Calculated properties

Q: What does rVV10 give for Fe_Ga in β-GaS (space group P6_3/mmc) (site fraction 1/16)?
A: The theoretical energy of the lowest unoccupied state relative to the highest occupied state is 0.000 eV.

Q: What does sX-LDA give for Rh substituting for Nb in KNbO3 (space group Pm) (1 in 6)?
A: The theoretical energy of the lowest unoccupied state relative to the highest occupied state is 1.542 eV, the total spin moment m_s of the cell is 2 Bohr magnetons and the highest spin magnetic moment among all atomic sites is 0.939 Bohr magnetons.